Simulation summary

Within PW91, a (100) slab of indium bismuthide (InBi) in P4/nmm, tetragonal (9.9 Å thick film) (remark: doubtful: it includes the strain energy of another functional's geometry) is found to have a surface energy of 0.4 J/m2.

Within DFT-LDA, a 2D sheet of hafnium oxide (HfO2) in P-3m1, trigonal (layer count 2) is found to have a cleavage energy of 0.1 J/m2.

Within DFT (PBEsol), a neutral silicon vacancy in barium disilicide (BaSi2) in P6/mmm, hexagonal (simulation box of 36 atoms) is found to have a mean outward shift of the defect site's first shell of neighbours of -0.090 Å and a largest shift of a host atom of 0.090 Å.

Within SevenNet-0 (machine-learned potential), the manganese cobalt boride Mn3CoB4 in Pm, monoclinic is found to have a bulk modulus of 208 GPa.

Tl6TaNbSe8 in P-43m was studied in DFT (PBEsol), where its calculated band gap equals 1.9 eV.

BiO14Sb3Sn4 in R-3m, rhombohedral was studied in BLYP, where its hole mass (harmonic mean over directions) equals 3.077 m_e.

Within DFT-LDA, a neutral barium vacancy in K2NiF4-type Ba2O4Zr (simulation box of 35 atoms) is found to have a net spin moment of the cell of 2 μB and a largest spin moment on one atom of 0.199 μB.

A (001) slab of BaS3Se in P21/m, monoclinic (13.6 Å thick film) was studied in PBE+D3, where its ionization energy equals 4.9 eV.

Within DFT (PBEsol), a neutral cerium antisite on the barium site in AsBaCeNaO6 in F-43m, cubic (simulation box of 40 atoms) (remark: doubtful) is found to have a net spin moment of the cell of 2 μB.

A (110) slab of intermetallic CoCuAl in F-43m, cubic (9.7 Å thick film) was studied in DFT (PBEsol), where its mean distance to the nearest neighbour equals 2.341 Å and its shortest distance between two atoms equals 2.278 Å.

Within DFT-LDA, substitutional lead on the scandium site in scandium oxide (Sc2O3) in R-3c, rhombohedral (x_Pb = 3.57%) is found to have a net spin moment of the cell of 1 μB and a largest spin moment on one atom of 0.361 μB.

Within DFT (PBEsol), the magnesium cadmium zinc oxide MgCd3Zn2O6 in Cm, monoclinic (remark: doubtful: the gap is so narrow that the bands may be crossed or inverted) is found to have a calculated band gap of 0.0 eV.